Simulation summary

PBEsol on r2SCAN+rVV10 geometries predicts that a shorted capacitor of monoclinic (P21/c) ZrO2 (001) between Ta-ended TaN(111) electrodes (8 cation planes thick, clamped to the polar phase's lattice, twofold axis a along the polar phase's long axis, rock-salt TaN strained to fit the film, abrupt single-domain model) (remark: not checked against measurements; a band edge may be pinned at the Fermi level; an electrode reconstructed in the reference capacitor) has an interface and electrostatic-field part of the energy difference from the polar capacitor of 0.10 J m⁻².